Computed values

Compound & Space group & Functional & Remark & Alloy formation energy referenced to the I41/amd phases of tin and germanium [meV atom⁻¹] \\
\hline
ordered Sn$_{0.375}$Ge$_{0.625}$ & I$\bar{4}$2m & GFN1-xTB (tight binding) & doubtful: the cell and its end members may not have kept one structure & -228.7 \\